Simulation summary

At the optB86b-vdW level, a vertically stacked bilayer of HfSSe over HfS<sub>2</sub> (HfSSe ordered Se-Hf-S from below) at the midway point between AbC AbC and AbC BcA stacking (atomic planes listed from the bottom, A/B/C for anions, layers strained to share one in-plane unit cell) (remark: not checked against measurements; sensitive to the choice of valence shells) shows a stacking energy relative to AbC AbC of 26.52 meV per unit cell and a distance from the top atomic plane of the lower layer to the bottom atomic plane of the upper layer of 3.162 Å.